Computed values

1. zinc-blende GaSb [F-43m], S on Sb's site, charge +1, atom: Sb with 4 Ga at 2.65 to 2.68 Å, 4.3 Å from the defect: r²SCAN ΔSCF (remark: such values missed their lab check, which had only other elements; one k-point can split like atoms by about 0.3 eV) Sb 3d core-level shift relative to the perfect crystal 0.21 eV, initial-state contribution to the Sb 3d core-level shift relative to the perfect crystal 0.22 eV, final-state contribution to the Sb 3d core-level shift relative to the perfect crystal -0.01 eV